Computed values

In experiments on Ga0.6Al0.4N (alloy, P63mc), the thermal conductivity is 25 W/(m K) (300 K, 0.7 um thick HVPE film on sapphire, 3-omega). PBEsol gives ordered Ga0.6Al0.4N (Imm2) a lowest optical phonon at the zone centre (negative if imaginary) of 131.0 cm⁻¹, a mean lattice thermal conductivity at 300 K of 89.61 W/(m K) and a mean lattice thermal conductivity at 300 K with a single isotope of each element of 95.75 W/(m K).